1. a free-standing (0001) film of 6 cation layers cut from wurtzite (P63mc) GaN, 2×2 cell, with 1 × (N³⁻ added on the positive face and N³⁻ taken off on the negative face) per 35 Å² cell: r2SCAN+rVV10 (remark: not checked against measurements) surface stress along the 6.37 Å cell edge (tensile positive) -0.52 N/m, surface stress σ_s perpendicular to the 6.37 Å cell vector (negative if compressive) -0.52 N/m, magnitude of the surface shear stress along the 6.37 Å cell edge 0.00 N/m